First-principles data

PBEsol run on TaNbP2 [C2] finished: volume per atom = 15 Å3/atom